1. Tl3CrTe3 in P63/m: DFT-r2SCAN density 7.10 g cm⁻³, energy of cohesion 2.70 eV atom⁻¹
2. C2N2Se3 in Pnma, no. 62: r2SCAN+D4 density 3.23 g cm⁻³, energy above the convex hull of competing phases 491 meV/atom
3. KCrBr3 in P-1, no. 2: r2SCAN+rVV10 density 3.79 g cm⁻³, energy of cohesion 3.18 eV atom⁻¹
4. CoO2 in Pnnm: r2SCAN+rVV10 density 6.02 g cm⁻³, energy of cohesion 4.75 eV atom⁻¹, density of states at the Fermi level 0.131 per eV per atom
5. CsCdH3 in Pnma, no. 62: DFT-r2SCAN density 3.68 g cm⁻³, energy of cohesion 1.90 eV atom⁻¹
6. B2 ZrCo in Pm-3m, no. 221: DFT-r2SCAN density 7.54 g cm⁻³, energy above the convex hull of competing phases -128 meV/atom, energy of cohesion 5.53 eV atom⁻¹, density of states at the Fermi level 0.52 per eV per atom [measured: density = 7.7 g/cm³]
7. Sr2LaOsO6 in P21/c, no. 14: DFT-r2SCAN density 6.74 g cm⁻³, energy of cohesion 5.92 eV atom⁻¹
8. CaMnO2Cl in Cmcm, no. 63: r2SCAN+U density 3.22 g cm⁻³
9. Li2MnF6 in I-42d: DFT-r2SCAN density 1.91 g cm⁻³, energy above the convex hull of competing phases 132 meV/atom, energy of cohesion 4.13 eV atom⁻¹
10. FeCrWO6 in P-421m, no. 113: PBE+U density 6.57 g cm⁻³
11. B5P3S3 in Pmm2, no. 25: DFT-r2SCAN density 2.88 g cm⁻³, energy of cohesion 4.98 eV atom⁻¹
12. PaIrSn in F-43m, no. 216: DFT-r2SCAN density 12.55 g cm⁻³, energy above the convex hull of competing phases 0 meV/atom, energy of cohesion 6.35 eV atom⁻¹